trigonal Sc3GeTe2 (P-3m1) / GGA-PBEsol / cell volume per atom 23 Å³ per atom